Calculated properties

- hydroxylated wurtzite ZnO(0001), with 5.6 bridging OH per nm², surface Zn atom (bonded to 4 O, and to O of the adsorbate; 1.1 Å below the adsorbate-free surface's top heavy atom; one of 2 alike) beside the adsorbed product of the step OH* + EtOH → OEt* + H2O, coverage 0.92 per nm²: r²SCAN ΔSCF on r²SCAN+rVV10 geometries (remark: the slab has an unscreened polarization field; the slab's own field lowers the top's lines by roughly 0.2 eV against the substrate's; the product may have lower forms) core-level Zn 2p3/2 binding-energy shift (relative to the substrate's own line) 0.41 eV, initial-state part of the Zn 2p3/2 shift (relative to the substrate's own line) 0.12 eV